DFT results

Ag2VO(P2O7) (P21/c)
functional: r2SCAN+U
remark: the magnetic order is undecided
magnetic moment: 0.04 Bohr magnetons per atom

tetragonal YMgFeCoGe2 (P-4m2, tetragonal)
functional: r²SCAN
magnetic moment: 0.00 Bohr magnetons per atom

orthorhombic AgC2Sb (Immm, orthorhombic)
functional: r2SCAN+rVV10
magnetic moment: 0.00 Bohr magnetons per atom

B8 aluminum phosphide
functional: r2SCAN+rVV10
magnetic moment: 0.00 Bohr magnetons per atom

wurtzite MgSe (P63mc)
functional: r²SCAN
magnetic moment: 0.00 Bohr magnetons per atom

hexagonal BaSiBi (P63/mmc, hexagonal)
functional: r²SCAN
magnetic moment: 0.00 Bohr magnetons per atom

orthorhombic Sn2IrO6 (Cmmm, orthorhombic)
functional: r2SCAN+rVV10
remark: the magnetic order is undecided
magnetic moment: 0.03 Bohr magnetons per atom

cubic W3Mo4Mn (Im-3m, cubic)
functional: r²SCAN
magnetic moment: 0.31 Bohr magnetons per atom

cubic Ti2MnCu (Fm-3m, cubic)
functional: r²SCAN
magnetic moment: 0.00 Bohr magnetons per atom

orthorhombic CaLaMnC2 (Pnma, orthorhombic)
functional: r²SCAN
remark: the magnetic order is undecided
magnetic moment: 0.00 Bohr magnetons per atom

BaMgTiTe4 (I-4)
functional: r²SCAN
magnetic moment: 0.00 Bohr magnetons per atom

rhombohedral AlMo3O6 (R-3, rhombohedral)
functional: r2SCAN+U
magnetic moment: 0.00 Bohr magnetons per atom

V2SbO6 (P42/mnm)
functional: r2SCANh
magnetic moment: 0.00 Bohr magnetons per atom

trigonal LiBe4N3 (P3m1, trigonal)
functional: r²SCAN
magnetic moment: 0.00 Bohr magnetons per atom

monoclinic ZrIrS4 (Pm, monoclinic)
functional: r2SCAN+rVV10
magnetic moment: 0.00 Bohr magnetons per atom

monoclinic SnTaO4 (P2/c, monoclinic)
functional: r2SCAN+rVV10
magnetic moment: 0.00 Bohr magnetons per atom